First-principles data

crystal  symmetry  method  result
TaCr$_{5}$  Cmmm  DFT (PBEsol)  ρ 9.941 g/cm³; ⟨d$_{NN}$⟩ 2.436 Å; lattice parameter a 4.135 Å; lattice parameter b 12.24 Å; c lattice constant 2.911 Å; average nearest-neighbor distance at the 8-coordinate Ta site 2.560 Å
NbPt$_{8}$  I4/mmm  MACE-MPA-0 (machine-learned potential)  compression modulus 259 GPa
ZrTiPd2Si2  R3m  r2SCAN meta-GGA  E$_{onset}$ (α = 10 μm⁻¹) 1.658 eV; reflectivity R(λ = 589 nm) 55.98 %; index of refraction n for 589 nm light 5.689; imaginary part of the refractive index at 589 nm 2.635; index of refraction n for 193 nm light 1.785; imaginary part of the refractive index at 193 nm 2.623
AuPF$_{6}$  F-43m  DSH  theoretical min. direct gap 7.053 eV